ZnIr2Y4 (space group R-3m) by r2SCAN → principal EFG component V_zz at the Ir site 0.14 ×10²¹ V/m², iridium electric field gradient (EFG) asymmetry parameter 0.00, magnitude of the Ir quadrupole coupling constant 2.84 MHz, highest Ir NQR frequency 1.42 MHz
BaLaAuSeS2 (space group Cmcm) by r2SCAN+rVV10 → principal EFG component V_zz at the Au site -13.0 ×10²¹ V/m², gold electric field gradient (EFG) asymmetry parameter 0.91, magnitude of the Au quadrupole coupling constant 172 MHz, highest Au NQR frequency 97.2 MHz
MnIrAsO6 (space group P-31c) by r2SCAN+U → principal EFG component V_zz at the Ir site 1.00 ×10²¹ V/m², iridium electric field gradient (EFG) asymmetry parameter 0.00
IrRhMg2O6 (space group R3) by r2SCAN → principal EFG component V_zz at the Ir site 14.6 ×10²¹ V/m², iridium electric field gradient (EFG) asymmetry parameter 0.00, magnitude of the Ir quadrupole coupling constant 288 MHz, highest Ir NQR frequency 144 MHz
Sm3Ir4Sn13 (space group Pm-3n) by r2SCAN → principal EFG component V_zz at the Ir site 3.36 ×10²¹ V/m², iridium electric field gradient (EFG) asymmetry parameter 0.00, magnitude of the Ir quadrupole coupling constant 66.3 MHz, highest Ir NQR frequency 33.1 MHz
IrNi2CuO6 (space group P1) by r2SCAN+U → principal EFG component V_zz at the Ir site -13.0 ×10²¹ V/m², iridium electric field gradient (EFG) asymmetry parameter 0.53
Al2AuCu3 (space group C2/m) by r2SCAN → principal EFG component V_zz at the Au site -5.48 ×10²¹ V/m², gold electric field gradient (EFG) asymmetry parameter 0.37, magnitude of the Au quadrupole coupling constant 72.5 MHz, highest Au NQR frequency 37.1 MHz
Pt3MnTe8 (space group R-3m) by r2SCAN+rVV10 → principal EFG component V_zz at the Pt site -6.59 ×10²¹ V/m², platinum electric field gradient (EFG) asymmetry parameter 0.97
In2Au3Ca (space group P6/mmm) by r2SCAN → principal EFG component V_zz at the Au site 5.95 ×10²¹ V/m², gold electric field gradient (EFG) asymmetry parameter 0.64
Ga4CuPtSc2 (space group Amm2) by r2SCAN → principal EFG component V_zz at the Pt site 13.8 ×10²¹ V/m², platinum electric field gradient (EFG) asymmetry parameter 0.11
Ni3Pt (space group Imm2) by r2SCAN → principal EFG component V_zz at the Pt site -7.72 ×10²¹ V/m², platinum electric field gradient (EFG) asymmetry parameter 0.49
Al5Ir2Sr (space group Immm) by r2SCAN → principal EFG component V_zz at the Ir site 4.03 ×10²¹ V/m², iridium electric field gradient (EFG) asymmetry parameter 0.66